First-principles data

Ba3Au2Zn2P4 (P-3m1), external pressure of 4 GPa | r²SCAN | unit-cell parameter a 4.246 Å | lattice constant c 16.22 Å | ρ 6.954 g/cm^3 | mean nearest-neighbour (NN) spacing 2.659 Å | minimum first-shell coordination distance d_min of Ba 3.174 Å | d_max from Ba to its first coordination shell 3.605 Å
Ta5NbC3 (P31m) | r2SCAN+D3(BJ)+SOC | calculated band gap E_g 0.00 eV
AgCu4NiSn2 (Pm), (010) in-plane biaxial strain of +1% | SevenNet-0 (machine-learned potential) | strain energy E_s 0.885 meV per atom | average in-plane stress (tensile positive) 0.929 GPa
Rb2TlAs (Amm2) | rSCAN | calculated band gap E_g 0.41 eV
Au2NiSn (R3m), applied [1-100]–[0001] shear of +1.8% | GGA-PBEsol | density of electronic states g(E) within roughly 0.2 eV on either side of the Fermi level 0.545 states/eV per atom | mean Fermi speed 6.224 10⁵ m/s | strain energy E_s 0.278 meV per atom | shear component of the stress tensor 0.283 GPa
tetragonal perovskite barium titanate, applied [100]–[001] shear of +3.6% | r²SCAN | median photon energy of the optical transitions 7.118 eV | strain energy E_s 4.815 meV per atom | shear component of the stress tensor 3.814 GPa
Pb2Cd2SnSe5 (P-1), external pressure of 3 GPa | SG4 (remark: doubtful: the gap is so narrow that the bands may be inverted) | harmonic average of the effective mass of holes over crystal directions 0.325 m0
InTi4NiSe8 (F-43m) | GGA-PBEsol | bulk modulus B 87 GPa
O (Cmcm), started as P-1 | LDA | average volume per atom 10.0 Å³ per atom
GaGeTe3 (P2_1/m) | GGA-PBEsol | ρ 6.176 g/cm^3 | mean nearest-neighbour (NN) spacing 2.694 Å | unit-cell parameter a 5.660 Å | length of lattice vector b 4.030 Å | lattice constant c 12.39 Å | ∠(a, c) of the conventional cell 92.17 degrees
InNbO4 (P2/c) | HSE | calculated lowest direct band-gap energy E_dir 5.038 eV
Ta2TiWCo8 (P-4m2), external pressure of 8 GPa | PBEsol+DMFT | largest local d moment surviving at long times in the paramagnet 0.291 μB | largest instantaneous d-shell magnetic moment 1.615 μB | quasi-particle mass in units of the bare band mass 1.405
In4AlP2Sb3 (C2) | r²SCAN | E_form -0.30 eV per atom
TiRh (P4/mmm), ε_[001] = +1.5%, uniaxial | GGA-PBEsol | mean Fermi speed 3.560 10⁵ m/s | strain energy E_s 1.498 meV per atom | uniaxial normal stress (compression negative) 2.439 GPa
Ga2B3N5 (Cm), -0.75% biaxial strain in the (010) plane | GGA-PBEsol | m_e* 0.43 m0
Ti3Re8Al (P3m1), (0001) in-plane biaxial strain of -3% | PET-OMat-S (machine-learned potential) | strain energy E_s 34.07 meV per atom | average in-plane stress (tensile positive) -11.71 GPa
MgZrRhIn (F-43m) | HSEsol | m_e* 0.63 m0
In2Al5GaTe4S4 (Cm), (100) in-plane biaxial strain of +3.6% | B3LYP | calculated band gap E_g 1.32 eV
CdCr2VO6 (R3), +3% strain along [11-20], no Poisson relaxation | HSE | largest local spin magnetic moment μ_spin 2.641 μB
O3-NaCoO2 (R-3m) | GGA-PBEsol | E_form -1.40 eV per atom
Eu2H3Br (P-3m1) | HSE (remark: doubtful: it includes the strain energy of another functional's geometry) | E_form -1.07 eV per atom
InYGa (P-62m) | PET-MAD-S 1.6 (machine-learned potential) | elastic stiffness coefficient c44 33.05 GPa | Poisson's ratio from the Hill-averaged bulk and shear moduli 0.301 | longitudinal acoustic velocity (polycrystalline average) 3.844 km/s | aggregate shear-wave velocity V_S 2.050 km/s | Debye temperature from elastic constants 240.2 K
BaAuAg (C2/m) | vdW-DF-C09 | density of electronic states g(E) within roughly 0.2 eV on either side of the Fermi level 0.393 states/eV per atom
CuZnScSe3 (Cm) | HSE | calculated lowest direct band-gap energy E_dir 1.961 eV